RbTlIn2Cl4 [P2/m] was studied in SCAN (remark: doubtful), where its me* equals 0.42 m₀.

Al2S2Se [Immm] was studied in r2SCAN, where its me* equals 0.51 m₀.

Ag2SiS3 [Cc] was studied in HISS, where its me* equals 0.25 m₀.

Within r2SCAN, In3Ga3Al2As8 [R3m] is found to have a me* of 0.05 m₀.

Mg4GeSe5 [I4/m] was studied in WC (remark: doubtful), where its me* equals 0.34 m₀.

Within AK13, GaAl6P4As3 [R3m] is found to have a me* of 0.46 m₀.

InB4P4Sb [I-4] was studied in PBEsol, where its me* equals 0.36 m₀.

Within LDA, InHgI [F-43m] is found to have a me* of 0.25 m₀.

SrBaPF [P4/nmm] was studied in r2SCAN, where its me* equals 0.69 m₀.

TcRb2CsO4 [I-4] was studied in HLE17, where its me* equals 2.80 m₀.

Hf2N2Te [Immm] was studied in WC (remark: doubtful), where its me* equals 0.31 m₀.

Cd3BeSe4 [I-42m] was studied in PBEsol, where its me* equals 0.10 m₀.

AgYSrSe3 [Cmcm] was studied in PBEsol, where its me* equals 0.73 m₀.

Within r2SCAN, InAlS3 [R3c] is found to have a me* of 0.17 m₀.

MgHgS2 [P-4m2] was studied in PBEsol, where its me* equals 0.14 m₀.

InCa2NaBr6 [R3] was studied in r²SCAN+rVV10, where its me* equals 0.81 m₀.

Within PBEsol, Au5LaF8 [I-4m2] is found to have a me* of 0.63 m₀.

ZnSn2PbSe2S2 [Cm] was studied in LDA, where its me* equals 0.22 m₀.

Within r2SCAN, RbKCl2 [Fm-3m] is found to have a me* of 0.39 m₀.

Within HSE06, TlPO4 [I-4] (remark: doubtful: it relaxed to a cell whose proportions differ from the given one's by over 8%) is found to have a me* of 0.76 m₀.

Within PBEsol, Tl2MgSrCl6 [R-3] is found to have a me* of 0.63 m₀.

Within r2SCAN, CsGeSbI6 [P312] is found to have a me* of 0.65 m₀.

Within r2SCAN, HfSr2Se4 [I4/mmm] (remark: doubtful) is found to have a me* of 0.23 m₀.

NaLuTe2 [R-3m] was studied in r2SCAN, where its me* equals 0.44 m₀.

ZnCdMgO3 [P3m1] was studied in MN15-L, where its me* equals 0.21 m₀.

Bi2Mg2LiK [P4mm] was studied in LAK, where its me* equals 0.07 m₀.

Within optB88-vdW, CsCN [Pmmn] is found to have a me* of 0.74 m₀.

Within HSE06+D3(BJ), HfSnS4 [R3m] is found to have a me* of 1.03 m₀.

Within r2SCAN, NbAlO4 [F-43m] is found to have a me* of 2.39 m₀.

Within r²SCAN+D3(BJ)-ATM, Y2La2TeSe3At4 [Cm] (remark: doubtful) is found to have a me* of 1.89 m₀.

K2NaSbS2Se2 [Fmm2] was studied in WC, where its me* equals 0.75 m₀.

Within AM05, WMoLiCs3O8 [P3m1] is found to have a me* of 2.86 m₀.